Calculated properties

HSE06 gives N on C's site next to O on C's site in C in Fd-3m (charge 0, spin 1/2, about Cs symmetry, nucleus: C with 4 C at 1.47 to 1.55 Å, 1.47 Å from the atom with the most spin, mean of 2 alike) a principal ¹³C hyperfine value (smallest in size) of -27.4 MHz, a principal ¹³C hyperfine value (middle in size) of -30.3 MHz, a principal ¹³C hyperfine value (largest in size) of -31.2 MHz and a core-polarization part of the isotropic ¹³C hyperfine coupling of 3.73 MHz.